Crystal & Theory & Remark & Forward activation barrier from the adsorbed reactant [eV] \\
\hline
the reaction CH3C* → CH2C* + H* on Si-terminated Mo5Si3(110) & optB88-vdW//rev-vdW-DF2 & the same calculation in rev-vdW-DF2 missed its lab check & 0.62 \\
the reaction CH3N(CH2)CH3* → CH3N(CH)CH3* + H* on Al/Co-terminated CoAl(110) & rev-vdW-DF2 & this method missed its lab check & 0.23 \\